* interstitial H near the interface of amorphous SiO2 on amorphous InGaZnO4, 1.0 Å into the amorphous InGaZnO4 from interface 1, bonded to 1 O at charge +1, bonded to 2 Ga at charge -1: TASK (remark: one site in one model; one charge is only metastable; the glass itself may hold the carrier; the same calculation in HSE06 missed its lab check) ε(+1/-1) − E_VBM, a-InGaZnO4 2.76 eV
* an O vacancy near the interface of amorphous HfO2 on amorphous InGaZnO4, 2.7 Å into the amorphous InGaZnO4 from interface 1, at a site bonded to 1 Ga + 1 In + 1 Zn: TASK (remark: one site in one model; the glass itself may hold the carrier; a lower structure may be missing; the same calculation in HSE06 missed its lab check) ε(+2/0) − E_VBM, a-InGaZnO4 1.86 eV
* near-interfacial V_O defect with one S atom added, a-Al2O3 on a-InGaZnO4, at a depth of 6.4 Å in amorphous InGaZnO4 from interface 1: TASK (remark: one site in one model; its depth differs with its charge; the same calculation in HSE06 missed its lab check) ε(+2/0) − E_VBM, a-InGaZnO4 1.25 eV